DFT results

compound & space group & system & functional & remark & result \\
\hline
Sr2TiRuO6 & I4/m & at 5 GPa & r2SCAN meta-GGA & - & frequency of the lowest Γ-point optical mode (negative values denote imaginary frequencies) 33.27 cm-1 \\
trigonal Cu₂LaSrSb₂ & P3̄m1, No. 164 & - & PET-MAD-S 1.6 (machine-learned potential) & - & frequency of the lowest Γ-point optical mode (negative values denote imaginary frequencies) 74.03 cm-1 \\
AlB2-type TiB2 & P6/mmm & -2.25% uniaxial strain along [11-20], other dimensions held & HSE06 hybrid DFT & - & frequency of the lowest Γ-point optical mode (negative values denote imaginary frequencies) 540.4 cm-1 \\
hexagonal NbYN₂ & P6₃/mmc, No. 194 & biaxially strained by +3% in the (0001) plane & PET-OMAD-S (machine-learned potential) & - & frequency of the lowest Γ-point optical mode (negative values denote imaginary frequencies) 114.8 cm-1 \\
orthorhombic GaAu₃Sr₂ & Pmm2, No. 25 & - & DFT (PBEsol) & - & frequency of the lowest Γ-point optical mode (negative values denote imaginary frequencies) 49.23 cm-1 \\
MgCu2GeSe4 & I-42m & -3% uniaxial strain along [001] & DFT (PBEsol) & - & frequency of the lowest Γ-point optical mode (negative values denote imaginary frequencies) 48.48 cm-1 \\
orthorhombic SrKI₃ & Cmcm, No. 63 & pressurized to 8 GPa & r2SCAN meta-GGA & - & frequency of the lowest Γ-point optical mode (negative values denote imaginary frequencies) 34.80 cm-1; ⟨ε∞⟩ 4.236; long-wavelength index of refraction (isotropic average) 2.058 \\
orthorhombic InCuO₂ & Pna2₁, No. 33 & - & DFT (PBEsol) & - & frequency of the lowest Γ-point optical mode (negative values denote imaginary frequencies) -25.06 cm-1 \\
trigonal AlGaInSb₃ & P3m1, No. 156 & - & DFT (PBEsol) & - & frequency of the lowest Γ-point optical mode (negative values denote imaginary frequencies) 33.20 cm-1; isotropic average of the lattice thermal conductivity tensor at room temperature 12.44 W m⁻¹ K⁻¹; lattice thermal conductivity κ⊥ (normal to c) at room temperature 13.31 W m⁻¹ K⁻¹; lattice thermal conductivity in the c direction at room temperature 10.71 W m⁻¹ K⁻¹; isotropic average of the lattice thermal conductivity tensor at room temperature in the absence of isotopic disorder 12.57 W m⁻¹ K⁻¹ \\
orthorhombic Co₂Pt & Cmcm, No. 63 & - & PET-OMat-S (machine-learned potential) & - & frequency of the lowest Γ-point optical mode (negative values denote imaginary frequencies) 89.06 cm-1 \\
monoclinic Cd₂PbRb₂Se₄ & C2/m, No. 12 & [010] axis strained uniaxially by +3% & DFT (PBEsol) & - & frequency of the lowest Γ-point optical mode (negative values denote imaginary frequencies) 35.57 cm-1; ⟨ε∞⟩ 6.551; long-wavelength index of refraction (isotropic average) 2.560 \\
tetragonal ZrLiRb₂OF₅ & I4mm, No. 107 & - & DFT (PBEsol) & - & frequency of the lowest Γ-point optical mode (negative values denote imaginary frequencies) 64.76 cm-1; ⟨ε∞⟩ 2.463; long-wavelength index of refraction (isotropic average) 1.569; ne − no 0.051 \\
rhombohedral COSe & R3m, No. 160 & lattice parameters set to COS values & HSE06+D3 & - & frequency of the lowest Γ-point optical mode (negative values denote imaginary frequencies) 86.21 cm-1 \\
hexagonal Ag₅Sr & P6/mmm, No. 191 & biaxially strained by -1.5% in the (112̄0) plane & DFT (PBEsol) & - & frequency of the lowest Γ-point optical mode (negative values denote imaginary frequencies) 52.73 cm-1 \\
monoclinic AgSb₃O₆ & P2/m, No. 10 & lattice parameters set to AgBi₃O₆ values & MACE-MPA-0 (machine-learned potential) & - & frequency of the lowest Γ-point optical mode (negative values denote imaginary frequencies) -161.2 cm-1 \\
TiS3 & Cmcm & +0.75% biaxial strain in the (010) plane & GFN1-xTB (tight binding) & doubtful: it relaxed to a cell whose proportions differ from the given one's by over 8% & frequency of the lowest Γ-point optical mode (negative values denote imaginary frequencies) 99.55 cm-1 \\